DFT results

anatase TiO2:Sc,V (1 Sc and 1 V at Ti sites, 16-formula-unit cell), lowest-energy config. found, stress σ = 0, s.g. P1, ideal anatase axes a ≤ b / PBEsol on r²SCAN+rVV10 geometries (remark: not checked against measurements) / mean Z*aa(Sc) 4.71 e / average Born effective charge of Sc along the b axis 4.19 e / average c-axis Born charge of scandium 4.19 e / mean Z*aa(O) -3.18 e / average Born effective charge of O along the b axis -3.09 e / average c-axis Born charge of oxygen -2.81 e
(Sc, F) co-doped rutile TiO2 with 1 Sc replacing Ti and 1 F replacing O in 8 formula units, lowest-energy configuration found, zero stress, space group Imm2, ideal rutile axes a ≤ b / PBEsol on r²SCAN+rVV10 geometries (remark: not checked against measurements) / mean Z*aa(Sc) 3.98 e / average Born effective charge of Sc along the b axis 3.98 e / average c-axis Born charge of scandium 5.30 e / mean Z*aa(Ti) 5.98 e / average Born effective charge of Ti along the b axis 5.98 e / average c-axis Born charge of titanium 7.04 e